Task: estimate the HSE12 result for a Se_Pt^{×} center (site 3 of 5) in trigonal Pt5Se9Te [P3m1, trigonal] (60-atom simulation cell).
Answer: electronic density of states near the Fermi level (within about 0.4 eV) 0.139 states/eV per atom

Task: estimate the SG4 result for monoclinic La-Ag-Zn compound La3Ag5Zn6 [C2/m, monoclinic].
Answer: electronic density of states near the Fermi level (within about 0.4 eV) 0.596 states/eV per atom

Q: What does rev-vdW-DF2 give for tetragonal Ba-Ag-Ga compound BaAgGa3 [I4mm, tetragonal]?
A: The electronic density of states near the Fermi level (within about 0.4 eV) is 0.449 states/eV per atom.

Task: estimate the MS-PBEl result for a V_Ta^{×} center (site 2 of 2) in tetragonal tantalum molybdenum aluminum nitride Ta2MoAlN2 [P4/nmm, tetragonal] (48-atom simulation cell).
Answer: electronic density of states near the Fermi level (within about 0.4 eV) 0.245 states/eV per atom

Q: What does r2SCAN meta-GGA give for a Cu_Zn center in orthorhombic Pt-Pd-Zn compound Pt5PdZn2 [Pbam, orthorhombic] (substituted fraction x = 1/8)?
A: The electronic density of states near the Fermi level (within about 0.4 eV) is 0.774 states/eV per atom.

Q: What does r2SCAN meta-GGA give for Hf2Ti3Nb3C4 [P3m1]?
A: The electronic density of states near the Fermi level (within about 0.4 eV) is 0.632 states/eV per atom.

Q: What does r2SCAN+SOC give for Mg substituting for Ir in Cr3Ir [Pm-3n] (12.5% Mg)?
A: The electronic density of states near the Fermi level (within about 0.4 eV) is 1.184 states/eV per atom.

Q: What does r2SCAN meta-GGA give for Si substituting for Ge (next to 1 Ge, 3 Pd and 5 Zr) in Zr2PdGe2 [C2/m] (1 in 12)?
A: The electronic density of states near the Fermi level (within about 0.4 eV) is 0.447 states/eV per atom.

Q: What does optB88-vdW give for a H_i^{×} center in monoclinic yttrium carbide YC [C2/m, monoclinic] (24-atom simulation cell)?
A: The electronic density of states near the Fermi level (within about 0.4 eV) is 0.485 states/eV per atom.

Q: What does DFT-LDA give for a Ru_Sr^{×} center in rhombohedral Sr-Ru-Ir-Ga compound SrRu2IrGa4 [R-3m, rhombohedral] (32-atom simulation cell)?
A: The electronic density of states near the Fermi level (within about 0.4 eV) is 0.655 states/eV per atom.

Q: What does DFT (PBEsol) give for a Ta_W center (next to 4 Ti and 10 W) in trigonal Ti-W compound Ti2W7 [P-3m1, trigonal] (substituted fraction x = 1/28)?
A: The electronic density of states near the Fermi level (within about 0.4 eV) is 0.732 states/eV per atom.

Q: What does DFT-LDA give for Ti2TaNbCo12 [P4/mmm]?
A: The electronic density of states near the Fermi level (within about 0.4 eV) is 1.270 states/eV per atom.

Task: estimate the DFT (PBEsol) result for tetragonal Fe-Pd-Al compound FePd6Al [P4/mmm, tetragonal].
Answer: electronic density of states near the Fermi level (within about 0.4 eV) 0.807 states/eV per atom, DOS spin polarization near EF -12.19 % and highest spin magnetic moment among all atomic sites 3.267 μ_B

Q: What does DFT-LDA give for a neutral Ba-on-Nb antisite in Ba3Nb4O12 [Im-3m] (38-atom cell)?
A: The electronic density of states near the Fermi level (within about 0.4 eV) is 0.077 states/eV per atom.

Task: estimate the SOGGA result for a neutral H interstitial in NbWMo2C2 [P21] (24-atom cell).
Answer: electronic density of states near the Fermi level (within about 0.4 eV) 0.483 states/eV per atom

Q: What does HSE06 hybrid DFT give for Al substituting for B in LaNi4B [P-31m] (1 in 6)?
A: The electronic density of states near the Fermi level (within about 0.4 eV) is 0.334 states/eV per atom.

Task: estimate the DFT (PBEsol) result for a Pb_Bi center (site 1 of 2) in tetragonal calcium bismuth sulfide Ca8Bi5S [I-4, tetragonal] (substituted fraction x = 1/10).
Answer: electronic density of states near the Fermi level (within about 0.4 eV) 0.376 states/eV per atom

Q: What does r2SCAN+SOC give for Yb4Os7Ge6 [Im-3m]?
A: The electronic density of states near the Fermi level (within about 0.4 eV) is 2.063 states/eV per atom.

Task: estimate the HSE06 hybrid DFT result for a Co_Ni center (next to 3 Ge, 3 Ni, 1 Pt and 3 Si) in monoclinic Ge3Ni5Pt3Si5 [Cm, monoclinic] (substituted fraction x = 1/10).
Answer: electronic density of states near the Fermi level (within about 0.4 eV) 0.228 states/eV per atom

Q: What does DFT-LDA give for trigonal cobalt aluminum silicide CoAl6Si2 [P31m, trigonal]?
A: The electronic density of states near the Fermi level (within about 0.4 eV) is 0.264 states/eV per atom.

Task: estimate the BLYP result for rhombohedral Ta-Mo compound Ta4Mo3 [R3m, rhombohedral].
Answer: electronic density of states near the Fermi level (within about 0.4 eV) 0.797 states/eV per atom

Task: estimate the r2SCAN meta-GGA result for cubic Mn-Rh-Co-Ga compound MnRhCoGa [F-43m, cubic].
Answer: electronic density of states near the Fermi level (within about 0.4 eV) 0.683 states/eV per atom, DOS spin polarization near EF -0.09 % and highest spin magnetic moment among all atomic sites 3.495 μ_B

Q: What does DFT-LDA give for a Fe_Ru center in hexagonal ruthenium iodide RuI3 [P6_3/mcm, hexagonal] (substituted fraction x = 1/6)?
A: The electronic density of states near the Fermi level (within about 0.4 eV) is 0.988 states/eV per atom, the DOS spin polarization near EF is -0.45 %, the net spin magnetic moment per cell is 2.721 μ_B and the highest spin magnetic moment among all atomic sites is 3.250 μ_B.

Task: estimate the OFR2 result for tetragonal Ta-Mo compound Ta3Mo2 [I4/mmm, tetragonal].
Answer: electronic density of states near the Fermi level (within about 0.4 eV) 0.903 states/eV per atom